## Hf₃H₂S₂ (R3̄m, rhombohedral)
GGA-PBEsol results
E_form: -1.12 eV/atom

## SrCaNCl (R3m, rhombohedral)
r²SCAN results
mass per unit volume: 3.52 g/cm3
energy relative to the most stable decomposition products: 17 meV atom⁻¹
cohesion energy: 4.23 eV/atom

## Li₃NbS₄ (P4̄3m, cubic)
r2SCAN+D3 results
cell volume per atom: 26.5 Å³/atom

## NbIO6 (R-3)
r²SCAN results
net magnetization: 0.00 μB/atom

## Be₂VO₃F₃ (I2₁2₁2₁, orthorhombic)
r²SCAN results
mass per unit volume: 2.19 g/cm3
energy relative to the most stable decomposition products: 24 meV atom⁻¹

## KY2CuS4 (Cmcm), temperature: 300, bands: hse06, carriers: holes, doping: 19
r2SCAN's bands fitted to HSE06's (with spin-orbit coupling) results
HSE06+SOC band gap of the bands used: 2.00 eV

## Cu₂GaCrO₄ (P3̄m1, trigonal)
r2SCAN+rVV10 results
net magnetization: 0.00 μB/atom

## Tl₂CdSnTe₄ (I4̄2m, tetragonal), temperature: 300
PET-OMAD, anharmonic (SCPH), static frequency at 300 K (on a structure that the potential relaxed and DFT didn't) results
static ω(Γ) of the lowest optical branch at T = 300 K (SCPH, MLIP): 26 1/cm

## LaRhGe₂ (Cmcm, orthorhombic)
GGA-PBEsol results
superconducting coherence length in the clean limit: 354 nm
λ × mean-squared phonon energy: 119 meV²
superconducting gap variation over the Fermi surface: 34 %
λL (clean limit): 54 nm
ωln: 11.9 meV

## Zn₂GaTaN₄ (I4̄2m, tetragonal)
r²SCAN results
net magnetization: 0.00 μB/atom

## NaGaS₂ (I4̄2d, tetragonal)
r²SCAN results
static relative permittivity: 8.0

## Sc₂HfSe₄ (P2₁/m, monoclinic), wavelength: 633, thickness: 200
r2SCAN+rVV10 results
plasma energy (minimum over polarisation directions): 1.76 eV
principal plasma energy ratio ħω_p,mid/ħω_p,max: 0.79
photon-energy span of the optically clear window above the lowest-lying plasmon mode: 0.00 eV
reflectivity R(λ = 633 nm): 21 %
−ε1/ε2 at 633 nm: 0.00
CIELAB lightness: 55

## CsCl-type FeRh
r²SCAN results
E_form: -0.23 eV/atom

## K2Ti5C3O4 (R-3m)
r²SCAN results
ρ(300 K) for 8 nm × 8 nm wire from r2SCAN: 28.6 μΩ-cm

## ZnBe₄S₅ (Cm, monoclinic), temperature: 300, bands: hse06, carriers: holes, doping: 19
AMSET (r2SCAN's bands fitted to HSE06's, with spin-orbit coupling) results
AMSET hole mobility along the second-best axis at 300 K: 59 cm² V⁻¹ s⁻¹
POP share of the total hole scattering rate at 300 K (pure crystal): 84 %
hole POP scattering rate at 300 K (undoped crystal): 21.8 per ps
AMSET-predicted p-type electrical conductivity at a carrier density of 10¹⁹ cm⁻³ and T = 300 K: 64 S/cm
Seebeck coefficient calculated with AMSET at 300 K and a hole concentration of 10¹⁹ cm⁻³: 308 uV/K

## Hg24Pb17Se11 (Cm)
r²SCAN results
E_form: -0.27 eV/atom

## NaCu3O2 (Ibam)
r²SCAN results
conduction-band effective mass: 1.37 m0

## Ca2RhH6 (Fm-3m)
linear response in r2SCAN results
EPC constant λ: 0.26

## NbCO4 (Cmmm)
r2SCAN+D4 results
mass per unit volume: 3.07 g/cm3
energy relative to the most stable decomposition products: 77 meV atom⁻¹

## ZrCuSb (P6₃/mmc, hexagonal)
r²SCAN results
flat-surface absorptance averaged over the solar spectrum: 47 %
−ε1/ε2 at 555 nm: 0.00
reflectivity R(λ = 555 nm): 50 %
luminous transmittance in daylight (10 nm film): 23 %
difference in reflectivity between polarization directions at a wavelength of 555 nm: 0 points

## YbNi₂P₂ (I4/mmm, tetragonal)
phonons alone in r2SCAN, at 300 K results
r2SCAN electron mean free path at 300 K: 11.7 nm

## BaCuSi₂P₃ (P2₁/m, monoclinic)
r2SCAN+rVV10 results
E_form: -0.58 eV/atom

## LaFeN2 (I-42d)
r²SCAN results
cell volume per atom: 14.3 Å³/atom

## ZrI₂ (R3m, rhombohedral)
r2SCAN, averaged at 300 K results
avg. mh*: 0.62 m0

## CsRb(BF₄)₂ (R3̄m, rhombohedral)
r²SCAN results
clamped-ion dielectric permittivity ε(∞): 1.84
lowest optical phonon frequency: 52 1/cm
highest optical phonon frequency for q → 0 including the nonanalytic term: 1131 1/cm
reciprocal effective permittivity for polarons (1/ε∞ − 1/ε0): 0.333

## NaCd(SCN)₃ (P6₃/m, hexagonal)
DD-r2SCANH with spin-orbit coupling results
computed band-gap energy: 6.76 eV

## Ca₂AsI (R3̄m, rhombohedral)
r2SCAN+rVV10 results
net magnetization: 0.00 μB/atom

## LaCuZn₄ (P6̄m2, hexagonal)
r²SCAN results
computed band-gap energy: 0.00 eV

## RhTe2 (Pnma)
r²SCAN results
phonon-limited resistivity at 300 K along the most conductive direction (r2SCAN): 33.77 μΩ-cm
r2SCAN electrical resistivity anisotropy ratio (max/min): 5.64
ρph(77 K) from Ziman's formula with r2SCAN: 10.82 μΩ-cm
r2SCAN relative temperature coefficient of the electron-phonon resistivity, d(ln ρ)/dT, at 300 K: 0.354 % per K
Drude relaxation time at 300 K (r2SCAN): 18.3 fs
r2SCAN plasma frequency: 2.11 eV

## Lu₃Ag₂AuO₆ (C2/m, monoclinic)
r²SCAN results
effective hole mass mh* along the direction of largest mass: 1.44 m0
separation ΔE between the top valence band and the next lower band at the hole band edge: 0.63 eV
smallest vertical gap to the next band up among states near the conduction band edge: 1.61 eV
smallest energy separation to the next band among states near the valence band maximum: 0.07 eV

## Sr₂PdSiC₆ (P6̄m2, hexagonal)
GGA-PBEsol results
cell volume per atom: 14.6 Å³/atom

## BaCaPb (P4/nmm)
r2SCAN with spin-orbit coupling results
E_inv (r2SCAN, negative for inverted bands): 0.12 eV